Simulation summary

| Formula | Space group | Functional | Elastic constant (C11) [GPa] | Elastic constant (C12) [GPa] | Elastic constant (C13) [GPa] | Elastic constant (C33) [GPa] | Elastic constant (C44) [GPa] | Elastic constant (C66) [GPa] |
|---|---|---|---|---|---|---|---|---|
| CuMnSbO6 | P4_2nm | r2SCAN+U | 268 | 193 | 141 | 453 | 123 | 204 |